Simulation summary

## (110)-oriented Ni4Si surface in I4/m, #87, slab thickness = 11.5 Å
PBEsol results
remark: doubtful: the average over energy may be far from the value at the Fermi level itself, and can even change the other way
density of states within about 0.2 eV of the Fermi energy: 1.339 states/eV per atom

## (110)-oriented Co3Rh surface in P4/mmm, #123, slab thickness = 7.2 Å
LDA results
density of states within about 0.2 eV of the Fermi energy: 1.547 states/eV per atom
spin polarisation of the electronic states near the Fermi level: -32.16 %
max. atomic spin moment m_s: 1.739 μB

## Ti2Ge in I4/mmm, (001) surface, 14.3 Å film
HSE06 results
density of states within about 0.2 eV of the Fermi energy: 0.797 states/eV per atom

## (10-10)-oriented AgErSi surface in P-62m, #189, slab thickness = 6.0 Å
PBEsol results
density of states within about 0.2 eV of the Fermi energy: 2.769 states/eV per atom
spin polarisation of the electronic states near the Fermi level: -79.14 %
max. atomic spin moment m_s: 2.607 μB

## (010)-oriented TaTi2Hf3N6 surface in C2/m, #12, slab thickness = 14.0 Å
HSE06 results
density of states within about 0.2 eV of the Fermi energy: 0.312 states/eV per atom

## bct Sn in I4/mmm, (001) surface, 21.9 Å film
r2SCAN results
density of states within about 0.2 eV of the Fermi energy: 0.524 states/eV per atom

## Sc6FeSe2 in P-62m, (10-10) surface, 6.3 Å film
LDA results
density of states within about 0.2 eV of the Fermi energy: 1.240 states/eV per atom

## BiIn3Ba in I4mm, #107
PBEsol results
density of states within about 0.2 eV of the Fermi energy: 0.449 states/eV per atom
stiffness matrix element C11: 32.57 GPa
stiffness matrix element C12: 42.54 GPa
stiffness matrix element C13: 31.96 GPa
stiffness matrix element C33: 50.47 GPa
stiffness matrix element C44: -1.72 GPa

## V2Nb4C3, thin film exposing the (10-10) face, approximately 9 Å in thickness, {11-20}-oriented in the parent hexagonal frame, hafnium in place of the outermost niobium
HSE06 results
density of states within about 0.2 eV of the Fermi energy: 0.391 states/eV per atom

## (11-20)-oriented SnAuPdSb surface in P3m1, #156, slab thickness = 4.2 Å
r2SCAN+SOC results
density of states within about 0.2 eV of the Fermi energy: 0.479 states/eV per atom

## (11-20)-oriented Al3Pt2 surface in P-3m1, #164, slab thickness = 4.2 Å
r2SCAN results
remark: doubtful
density of states within about 0.2 eV of the Fermi energy: 0.434 states/eV per atom

## Ti2NbAl3 in P-3m1, (10-10) surface, 7.8 Å film
optB88-vdW results
density of states within about 0.2 eV of the Fermi energy: 0.879 states/eV per atom

## (001)-oriented Cu8AuNi2 surface in C2/m, #12, slab thickness = 5.5 Å
r2SCAN+rVV10 results
density of states within about 0.2 eV of the Fermi energy: 0.491 states/eV per atom

## Ni8SnAs2 in P-1, (100) surface, 4.1 Å film
r2SCAN results
density of states within about 0.2 eV of the Fermi energy: 0.833 states/eV per atom

## WFe2Ni in I-4m2, (100) surface, 3.6 Å film
r2SCAN results
density of states within about 0.2 eV of the Fermi energy: 0.800 states/eV per atom
spin polarisation of the electronic states near the Fermi level: -38.03 %
max. atomic spin moment m_s: 3.110 μB

## (110)-oriented Rh2MgSi surface in Fm-3m, #225, slab thickness = 10.5 Å
PBEsol results
remark: doubtful
density of states within about 0.2 eV of the Fermi energy: 0.365 states/eV per atom

## PdCrP, thin film exposing the (10-10) face, thickness ≈ 11 Å
r2SCAN results
density of states within about 0.2 eV of the Fermi energy: 0.377 states/eV per atom
spin polarisation of the electronic states near the Fermi level: 24.49 %
max. atomic spin moment m_s: 3.473 μB

## (110)-oriented NiSc surface in Pm-3m, #221, slab thickness = 13.3 Å
r2SCAN results
density of states within about 0.2 eV of the Fermi energy: 0.699 states/eV per atom

## (100)-oriented Pd7Ti surface in I4/mmm, #139, slab thickness = 5.8 Å
PBEsol results
density of states within about 0.2 eV of the Fermi energy: 0.988 states/eV per atom

## TiGe, thin film exposing the (001) face, roughly 9 Å in thickness, outermost Ti sites occupied by Hf
HSE06 results
density of states within about 0.2 eV of the Fermi energy: 0.241 states/eV per atom

## (100)-oriented platinum monosilicide surface in I4/mcm, #140, slab thickness = 8.2 Å
PBEsol results
density of states within about 0.2 eV of the Fermi energy: 0.385 states/eV per atom

## (0001)-oriented Al3Mo2V2 surface in R-3m, #166, slab thickness = 12.3 Å
PBEsol+SOC results
density of states within about 0.2 eV of the Fermi energy: 0.789 states/eV per atom

## Ni2Co7 in P-31m, #162
PBEsol results
density of states within about 0.2 eV of the Fermi energy: 1.019 states/eV per atom
spin polarisation of the electronic states near the Fermi level: -69.71 %
VRH shear modulus G: 117.5 GPa
Hill-averaged Young's modulus: 302.9 GPa
stiffness matrix element C11: 433.1 GPa
stiffness matrix element C12: 161.7 GPa

## (10-10)-oriented CuMgP surface in P-62m, #189, slab thickness = 5.4 Å
BEEF-vdW results
remark: doubtful
density of states within about 0.2 eV of the Fermi energy: 0.297 states/eV per atom

## La3Sb in Pm-3m, (111) surface, 8.5 Å film
PBEsol results
density of states within about 0.2 eV of the Fermi energy: 1.415 states/eV per atom

## CaPtAl4 in Cmcm, (110) surface, 8.1 Å film
r2SCAN+SOC results
density of states within about 0.2 eV of the Fermi energy: 0.414 states/eV per atom

## Sn2VTiS8 in P2/m, #10, 2D form, N = 2 layers
r2SCAN+D3(BJ) results
density of states within about 0.2 eV of the Fermi energy: 0.163 states/eV per atom
spin polarisation of the electronic states near the Fermi level: 82.53 %
max. atomic spin moment m_s: 1.023 μB

## Al5Cu2Ni2Ru, thin film exposing the (110) face, approximately 8 Å thick, indexed in the ordered unit cell, with In on the outermost Al sites
PBEsol results
density of states within about 0.2 eV of the Fermi energy: 0.494 states/eV per atom

## (101)-oriented Ni4Rh surface in I4/m, #87, slab thickness = 9.0 Å
r2SCAN+rVV10 results
density of states within about 0.2 eV of the Fermi energy: 1.100 states/eV per atom
spin polarisation of the electronic states near the Fermi level: -74.23 %
max. atomic spin moment m_s: 1.013 μB

## CuIr, thin film exposing the (100) face, ~11 Å slab cut parallel to {111} of the cubic parent structure, with Ag occupying the outermost Cu sites
TASK results
density of states within about 0.2 eV of the Fermi energy: 1.117 states/eV per atom

## SrPd2Si2, (100) film, about 8 Å thick, with Pt for the outermost Pd
HSE06 results
density of states within about 0.2 eV of the Fermi energy: 0.325 states/eV per atom

## Ni2PtCo2, thin film exposing the (110) face, with a thickness of about 7 Å, orientation given in the ordered crystal's own axes
BEEF-vdW results
density of states within about 0.2 eV of the Fermi energy: 1.293 states/eV per atom
spin polarisation of the electronic states near the Fermi level: -67.31 %
max. atomic spin moment m_s: 1.847 μB